According to HSE06, orthorhombic CaV3O7 [Pnma, #62] has an average altermagnetic spin splitting (HSE06) of 0.001 eV.
At the a test of r²SCAN+U's magnetic order (no splitting calculated) level, orthorhombic Bi2VO5 [Ama2, #40] (remark: not an altermagnet) shows an average altermagnetic spin splitting (HSE06) of 0.000 eV.
According to a test of r²SCAN's magnetic order (no splitting calculated), spinel CoGa2O4 (remark: not an altermagnet) has an average altermagnetic spin splitting (HSE06) of 0.000 eV.
At the a test of r²SCAN+U+rVV10's magnetic order (no splitting calculated) level, triclinic Co2P3O10 [P-1, #2] (remark: not an altermagnet) shows an average altermagnetic spin splitting (HSE06) of 0.000 eV.
At the a study of an altermagnet's splitting in HSE06 (with r²SCAN's k-mesh correction) level, orthorhombic GdBiO3 [Pnma, #62] (remark: from a coarse k-mesh) shows an average altermagnetic spin splitting (HSE06) of 0.004 eV.
According to a test of r²SCAN+U's magnetic order (no splitting calculated), RbVF3 [Pm-3m] (remark: not an altermagnet) has an average altermagnetic spin splitting (HSE06) of 0.000 eV.
According to HSE06, orthorhombic YMoO3 [Pnma, #62] has an average altermagnetic spin splitting (HSE06) of 0.017 eV.
According to a test of r²SCAN+U's magnetic order (no splitting calculated), crednerite CuMnO2 (remark: not an altermagnet) has an average altermagnetic spin splitting (HSE06) of 0.000 eV.
At the a test of r²SCAN's magnetic order (no splitting calculated) level, Gd2ZrO5 [Cmcm] (remark: not an altermagnet) shows an average altermagnetic spin splitting (HSE06) of 0.000 eV.
According to a test of r²SCAN+U's magnetic order (no splitting calculated), tetragonal Ba4Nd4Cu4MnTi3O22 [P4mm, #99] (remark: not an altermagnet) has an average altermagnetic spin splitting (HSE06) of 0.000 eV.
At the a test of r²SCAN's magnetic order (no splitting calculated) level, Mn2FeSbO6 [Pc] (remark: not an altermagnet) shows an average altermagnetic spin splitting (HSE06) of 0.000 eV.
According to a test of r²SCAN+U's magnetic order (no splitting calculated), triclinic V4O5F7 [P1, #1] (remark: not an altermagnet) has an average altermagnetic spin splitting (HSE06) of 0.000 eV.
According to a test of r²SCAN+U's magnetic order (no splitting calculated), monoclinic Bi4V2O11 [P21/c, #14] (remark: not an altermagnet) has an average altermagnetic spin splitting (HSE06) of 0.000 eV.
According to a test of r²SCAN+U's magnetic order (no splitting calculated), triclinic CrTi2O5 [P-1, #2] (remark: not an altermagnet) has an average altermagnetic spin splitting (HSE06) of 0.000 eV.
At the a test of r²SCAN+U's magnetic order (no splitting calculated) level, triclinic YMo16O44 [P1, #1] (remark: not an altermagnet) shows an average altermagnetic spin splitting (HSE06) of 0.000 eV.
According to a test of r²SCAN+rVV10's magnetic order (no splitting calculated), Sr2Cu(HSeO3)2(SeO3)2 [P-1] (remark: not an altermagnet) has an average altermagnetic spin splitting (HSE06) of 0.000 eV.
According to a test of r²SCAN's magnetic order (no splitting calculated), orthorhombic CaVO3 [Pnma, #62] (remark: not an altermagnet) has an average altermagnetic spin splitting (HSE06) of 0.000 eV.
According to a test of r²SCAN+U's magnetic order (no splitting calculated), cubic YCu3Cr4O12 [Im-3, #204] (remark: not an altermagnet) has an average altermagnetic spin splitting (HSE06) of 0.000 eV.
At the a test of r²SCAN+U's magnetic order (no splitting calculated) level, rhombohedral CeMn2SnO6 [R3, #146] (remark: not an altermagnet) shows an average altermagnetic spin splitting (HSE06) of 0.000 eV.
According to a test of r²SCAN+rVV10's magnetic order (no splitting calculated), triclinic Na2Cu2Si4O11·2H2O [P-1, #2] (remark: not an altermagnet) has an average altermagnetic spin splitting (HSE06) of 0.000 eV.
At the a test of r²SCAN+U's magnetic order (no splitting calculated) level, wurtzite CoO (remark: not an altermagnet) shows an average altermagnetic spin splitting (HSE06) of 0.000 eV.
According to HSE06, orthorhombic YFeO3 [Pnma, #62] has an average altermagnetic spin splitting (HSE06) of 0.0196 eV.
At the a test of r²SCAN+U's magnetic order (no splitting calculated) level, monoclinic MnCrF5 [C2/c, #15] (remark: not an altermagnet) shows an average altermagnetic spin splitting (HSE06) of 0.000 eV.
According to HSE06, cubic CaGd2O4 [Fd-3m, #227] has an average altermagnetic spin splitting (HSE06) of 0.0426 eV.
At the a test of r²SCAN's magnetic order (no splitting calculated) level, monoclinic Sr2Cu(SeO3)2Cl2 [P21/c, #14] (remark: not an altermagnet) shows an average altermagnetic spin splitting (HSE06) of 0.000 eV.
According to a test of r²SCAN+U's magnetic order (no splitting calculated), monoclinic V3O7 [C2/c, #15] (remark: not an altermagnet) has an average altermagnetic spin splitting (HSE06) of 0.000 eV.
At the a test of r²SCAN+U's magnetic order (no splitting calculated) level, NiC2O4 [P21/c] (remark: not an altermagnet) shows an average altermagnetic spin splitting (HSE06) of 0.000 eV.
According to HSE06, rhombohedral CrF3 [R-3c, #167] has an average altermagnetic spin splitting (HSE06) of 0.016 eV.
At the a test of r²SCAN+U's magnetic order (no splitting calculated) level, orthorhombic Ba3VO6 [Cmc21, #36] (remark: not an altermagnet) shows an average altermagnetic spin splitting (HSE06) of 0.000 eV.
According to a test of r²SCAN+U's magnetic order (no splitting calculated), orthorhombic K2Cu(CO3)2 [Fdd2, #43] (remark: not an altermagnet) has an average altermagnetic spin splitting (HSE06) of 0.000 eV.
At the a test of r²SCAN+U's magnetic order (no splitting calculated) level, monoclinic Ni6(P3O10)(P2O7)2 [P21/m, #11] (remark: not an altermagnet) shows an average altermagnetic spin splitting (HSE06) of 0.000 eV.
At the HSE06 level, LiNbO3-type FeGaO3 [R3c] shows an average altermagnetic spin splitting (HSE06) of 0.041 eV.